Computed values

formula  space group  functional  result
phosphoryl bromide  Pmn21, #31  HSE06+BSE  binding energy of the lowest zero-momentum exciton 2.550 eV; lowest bright exciton energy 3.269 eV
ordered Ba0.5Sr0.5GeSe2  P2/m, #10  PBEsol  cell volume per atom 27.1 Å³ per atom